When the (100) face of MgFr<sub>2</sub>F<sub>4</sub> (#139) (6.3 Å film) is calculated with PBEsol, the calculated energy band gap is 4.0 eV. We ran HSE06 on the (110) face of MgBa<sub>5</sub> (#123) (9.2 Å film) and found that its calculated energy band gap is 0.0 eV. When CsVCl6 (C2/m) is calculated with HSE06, the calculated energy band gap is 2.1 eV. We ran WC on NaCs<sub>2</sub>As (#194) and found that its calculated energy band gap is 0.2 eV. When Pt2Ni3Si2 (C2/m) is calculated with HSE06, the calculated energy band gap is 0.0 eV. We ran WC on the (10-10) face of Au<sub>5</sub>Sc (#189) (8.6 Å film) and found that its calculated energy band gap is 0.0 eV. We ran HSE12s on WO<sub>2</sub> (#225) and found that its calculated energy band gap is 0.0 eV. We ran HSE06 on the (101) face of La<sub>4</sub>Ba (#139) (7.3 Å film) and found that its calculated energy band gap is 0.0 eV. When the (11-20) face of trigonal K<sub>2</sub>SiH<sub>6</sub> (7.9 Å film) is calculated with HSE06, the calculated energy band gap is 2.2 eV. When In<sub>2</sub>Sb<sub>4</sub>S<sub>8</sub>ClF (#8) is calculated with HSE06+D3(BJ), the calculated energy band gap is 2.1 eV. We ran HSE06 on ordered Sr<sub>0.5</sub>Ca<sub>0.5</sub>NbO<sub>3</sub> (#121) and found that its calculated energy band gap is 0.0 eV. When a two-dimensional (2D) nanosheet of TiSbSe<sub>4</sub> (#12) (3 layers) is calculated with HSE06+D3(BJ), the calculated energy band gap is 0.0 eV.